{"formula": "LiBaSH", "sg": "P4/nmm", "xc": "PBEsol", "hole conductivity effective mass (directional harmonic mean) [m0]": 0.659, "arithmetic mean of the Voigt and Reuss shear moduli [GPa]": 17.63, "isotropic Young's modulus in the Voigt–Reuss–Hill (VRH) scheme [GPa]": 45.33, "elastic stiffness c11 [GPa]": 71.81, "elastic stiffness c12 [GPa]": 57.26}
{"formula": "Cs₂LiRhCl₆", "sg": "P-3m1", "xc": "vdW-DF3-opt2", "remark": "doubtful", "hole conductivity effective mass (directional harmonic mean) [m0]": 2.965}